Calculated properties

At the PBEsol level, Sr2AlNbO6 (I4/m) (+2.4% uniaxial strain along [110]) shows a calculated bandgap of 3.0 eV.
According to LDA, CsAuHgTe₂ (No. 67) has a calculated smallest valence-to-conduction band gap at the same k-point of 1.062 eV.
At the PBEsol level, ordered AlAs₀.₅Sb₀.₅ (No. 31) (remark: without LO-TO splitting) shows a highest-frequency Γ mode without LO–TO splitting of 352 cm-1.
According to HSE06, ordered Sc₀.₇₅Al₀.₂₅N (No. 221) (at p = 4 GPa) has an average volume per atom of 11 Å³ per atom.
At the r²SCAN level, Ga2Al5P4Sb3 (R3m) (remark: without LO-TO splitting) shows a highest-frequency Γ mode without LO–TO splitting of 449 cm-1.
At the r²SCAN level, TaMn4Os (F-43m) shows a mass per unit volume of 13.47 g/cm³, a ⟨dNN⟩ of 2.462 Å, a cell length a of 6.630 Å and a mean distance between the osmium site and the 16 closest atoms of 2.781 Å.
At the SevenNet-l3i5 (machine-learned potential) level, wurtzite CdTe (P63mc) (+3% biaxial strain in the (11-20) plane, other dimensions held) shows an elastic strain energy of 15.15 meV per atom and an average in-plane normal stress (+ tensile, − compressive) of 2.041 GPa.
At the r²SCAN level, Ti₃Co₂Cu (No. 123) ((001)-plane biaxial strain: +3%) (remark: doubtful) shows a density of states within about 0.2 eV of the Fermi energy of 0.646 states/eV per atom, a spin polarisation of the electronic states near the Fermi level of 31.35 %, a maximum atom-resolved spin moment of 1.538 Bohr magnetons, an elastic strain energy of 15.26 meV per atom and an average in-plane normal stress (+ tensile, − compressive) of 5.929 GPa.